Computed values

At the DFT (PBEsol) level, a (11-20)-oriented surface of Mg2AsCl (space group R3m, No. 160) (film thickness 6.5 Å) shows a calculated electronic band gap of 0.64 eV.
According to DFT (PBEsol), Si_Ge^× in Si4GeSn3 (space group R3m, No. 160) (32-atom cell, μi = μi(pure element)) has an E_form of 0.12 eV.
According to MACE-MPA-0 (machine-learned potential), the Mg-Pt-Ag compound Mg2PtAg (space group P4/mmm, No. 123) has a bulk modulus K of 78 GPa.
At the PET-MAD-S 1.6 (machine-learned potential) level, WGeSi (space group Cmcm, No. 63) (remark: without LO-TO splitting) shows an ω_max(Γ) of 373 cm^-1.